crystal & symmetry & case & method & remark & result \\
\hline
K$_{2}$RuBr$_{6}$(001) surface & No. 12 & d$_{slab}$ = 11.8 Å & vdW-DF & - & DOS near E$_{F}$ (about ±0.2 eV) 0.692 states/eV per atom; spin polarisation of the electronic states near the Fermi level -99.97 %; largest local spin magnetic moment μ$_{spin}$ 1.345 Bohr magnetons \\
MgCN$_{2}$(110) surface & No. 122 & d$_{slab}$ = 12.6 Å & vdW-DF2 & doubtful: the cells may differ in a second way, such as a distortion that only some of them made, so their differences needn't come from the stated change & conduction band minimum below the vacuum level 2.46 eV \\
Ga$_{5}$BAs$_{6}$ & No. 8 & neutral vacant Ga site (Va$_\text{Ga}$) (site 4 of 5), 72-site supercell & DFT-r2SCAN & - & average outward displacement of the defect's nearest neighbors -0.253 angstrom; maximum host-atom displacement 0.302 angstrom \\
Ba$_{4}$SrAu(010) surface & No. 11 & d$_{slab}$ = 8.4 Å & r²SCAN+D3(BJ)-ATM & - & γ$_{surf}$ 0.38 J m-2 \\
BaMg$_{2}$AuZn(100) surface & No. 107 & d$_{slab}$ = 9.0 Å & MS1 & - & E$_{vac}$ − E$_{F}$ 3.10 eV \\
Sc$_{5}$Pt$_{4}$Sn(101) surface & No. 123 & d$_{slab}$ = 12.8 Å & r²SCAN+rVV10+SOC & doubtful & DOS near E$_{F}$ (about ±0.2 eV) 0.623 states/eV per atom \\
NbFe$_{8}$Al$_{3}$ & No. 156 & neutral vacant Fe site (Va$_\text{Fe}$) (site 4 of 4), 36-site supercell & DFT-r2SCAN & - & DOS near E$_{F}$ (about ±0.4 eV) 0.637 states/eV per atom; spin polarisation of the electronic states near the Fermi level -17.49 %; total magnetization of the cell 50.15 Bohr magnetons; largest local spin magnetic moment μ$_{spin}$ 2.738 Bohr magnetons \\
Au$_{2}$Cu$_{2}$SnBi & No. 107 & Ni-on-Au substitution (Ni$_\text{Au}$) (next to 1 Au, 4 Bi, 4 Cu and 1 Sn), 1-in-10 replacement & DFT-r2SCAN & - & substitutional energy 0.20 eV \\
In6AlP7 & C2 & Ga substituting for In (site 3 of 3), 1 in 12 & DFT-r2SCAN & - & cell parameter a 12.99 angstrom; lattice constant b 5.808 angstrom; unit-cell parameter c 9.178 angstrom; mean dopant-site bond length (CN = 4) 2.395 angstrom; change in cell volume per atom -1.673 % \\
Pt2AgZn2 & P4/mbm & (100) surface, 11.0 Å film & r²SCAN+SOC & - & E$_{vac}$ − E$_{F}$ 4.70 eV \\
HfZrSbAs & P63mc & Ta substituting for Zr, 1 in 8 & r²SCAN+SOC & doubtful: it includes the strain energy of another functional's geometry & substitutional energy 2.17 eV \\
Mg$_{6}$TiO$_{8}$ & No. 225 & Na-on-Mg substitution (Na$_\text{Mg}$), 1-in-24 replacement & DFT-HSE06 & - & calculated widest band gap in the vicinity of the Fermi level 5.036 eV; calculated HOMO-LUMO gap 0.157 eV; total magnetization of the cell 1 Bohr magnetons; largest local spin magnetic moment μ$_{spin}$ 0.130 Bohr magnetons \\
In$_{4}$Al$_{4}$N$_{2}$AsP$_{5}$ & No. 44 & - & DFT-r2SCAN & - & calculated density 4.222 g/cm³; average nearest-neighbor distance 2.225 angstrom; cell parameter a 7.689 angstrom; lattice constant b 7.809 angstrom; unit-cell parameter c 10.81 angstrom; average bond length from As to its 4 closest atoms 2.483 angstrom \\
ScTiSnN & No. 186 & neutral vacant N site (Va$_\text{N}$), 32-site supercell & DFT-PBEsol & - & DOS near E$_{F}$ (about ±0.4 eV) 0.546 states/eV per atom \\
Cu4Al2InBS8 & C2 & - & DFT-HSE06 & - & calculated density 3.947 g/cm³; average nearest-neighbor distance 2.182 angstrom; cell parameter a 7.486 angstrom; lattice constant b 10.30 angstrom; unit-cell parameter c 7.531 angstrom; angle β between the conventional lattice vectors a and c 90.30 ° \\
V$_{5}$CuSi$_{2}$ & No. 115 & - & DFT-r2SCAN & doubtful: the average over energy may be far from the value at the Fermi level itself, and can even change the other way & DOS near E$_{F}$ (about ±0.4 eV) 0.798 states/eV per atom \\
ScTi$_{2}$Pt$_{9}$ & No. 123 & neutral H interstitial defect (H$_\text{i}$), 24-site supercell & DFT-PBEsol & - & DOS near E$_{F}$ (about ±0.4 eV) 0.356 states/eV per atom \\
TiNb$_{2}$Cu & No. 99 & - & DFT-HSE06 & - & DOS near E$_{F}$ (about ±0.4 eV) 0.738 states/eV per atom \\
BiMnSe3 & P21/m & (010) surface, 7.3 Å film & DFT-HSE06 & - & largest local spin magnetic moment μ$_{spin}$ 4.032 Bohr magnetons \\
La2ScTaO7 & Imma & Sn substituting for Sc, 1 in 4 & DFT-HSE06 & doubtful: it includes the strain energy of another functional's geometry & substitutional energy 7.30 eV \\
GeS$_{2}$ & No. 122 & Cu-on-Ge substitution (Cu$_\text{Ge}$), 1-in-10 replacement & mBEEF & doubtful: it includes the strain energy of another functional's geometry & substitutional energy 3.44 eV \\
MgVI4 & R-3m & - & DFT (LDA) & - & largest local spin magnetic moment μ$_{spin}$ 2.562 Bohr magnetons \\
Y2SnTe4 & P-1 & Pb substituting for Sn, 1 in 5 & DD-PBE0 & - & calculated widest band gap in the vicinity of the Fermi level 0.934 eV; calculated HOMO-LUMO gap 0.934 eV \\
AlNbC2 & R-3m & (11-20) surface, 4.7 Å film & mBEEF & - & E$_{vac}$ − E$_{F}$ 4.51 eV \\